First-principles data

Within r²SCAN, H interstitial defect in amorphous InGaZnO4, cooling rate = 270 K/ps (charge -1, hydroxyl O bonded to In at 2.17 and 2.19 Å, next O at 1.47 Å from H) (remark: a learned potential made the glass; this method's wavenumbers just missed their lab check) is found to have an ω(O-H), harmonic stretch of 2153 cm-1, a d_O-H of 1.048 angstrom and a QTAIM charge of H of 0.61 e.